Simulation summary

formula  case  method  remark  result
O vacancy with added 2 H near the interface of SiO2 on Si(001) (model 3)  1.8 Å from interface 1 on the amorphous SiO₂ side  r2SCAN  one site in one model; one charge is only metastable; the passivant doesn't stay bonded at the defect; its depth differs with its charge; the same calculation in HSE06 missed its lab check  Et − Ev (+2/0), Si -1.44 eV; Et − Ev (+1/0), Si -3.15 eV
O interstitial near the HfO₂–Si(001) interface  0.9 Å inside the Si at interface 2, the lower (001) face against HfO₂, bonds to 2 Si in the 0 charge state and to 2 Si in the -2 charge state  r2SCAN  one site in one model; one charge is only metastable; the defect moves or rebonds away from this site; the same calculation in HSE06 missed its lab check  Et − Ev (0/-2), Si 1.27 eV
Si vacancy containing 2 H atoms close to the interface between Si₄O₅N₂ and the underlying Si(001)  distance from interface 1 into the Si: 1.0 Å  HISS  one site in one model; one charge is only metastable; includes a wider rearrangement of the stack; the same calculation in HSE06 missed its lab check  Et − Ev (+2/0), Si -0.17 eV; Et − Ev (+1/0), Si -0.25 eV; Et − Ev (0/-1), Si 2.15 eV; Et − Ev (0/-2), Si 2.01 eV
an O vacancy with added 2 H near the interface of La-doped HfO2/SiO2 on Si(001)  0.2 Å into the amorphous HfO2 from interface 2, the first interface of SiO2 with HfO2  HSE06  one site in one model; one charge is only metastable; this method missed its lab check  Et − Ev (+2/+1), Si 2.15 eV; Et − Ev (+1/0), Si -0.22 eV
Si monovacancy near the interface between Si₃N₄ and Si(001)  5.4 Å into the Si from interface 1, Si coordination 4  HSE06  one site in one model; one charge is only metastable; this method missed its lab check  Et − Ev (+2/+1), Si -0.13 eV; Ec − E(+2/+1), Si 1.25 eV; (+2/+1) charge transition level above the VBM of amorphous Si₃N₄ 1.42 eV; EC − Et (+2/+1, a-Si₃N₄) 3.03 eV; Et − Ev (+1/0), Si -0.13 eV; Ec − E(+1/0), Si 1.25 eV
hydrogen–nitrogen-vacancy complex in the vicinity of the Si(001)–Si₂N₂O interface  distance from interface 1 into the Si: 0.2 Å  r2SCAN  one site in one model; one charge is only metastable; the passivant doesn't stay bonded at the defect; includes a wider rearrangement of the stack; its depth differs with its charge; the same calculation in HSE06 missed its lab check  Et − Ev (+2/+1), Si -0.23 eV
H interstitial near the Al₂O₃–Si(001) interface  0.1 Å into the Si from interface 1, the upper (001) face of Si against Al2O3, bonded to 1 O at charge +1, bonded to 1 Si at charge -1  r2SCAN  one site in one model; the same calculation in HSE06 missed its lab check  Et − Ev (+1/0), Si 0.31 eV; Et − Ev (0/-1), Si 0.43 eV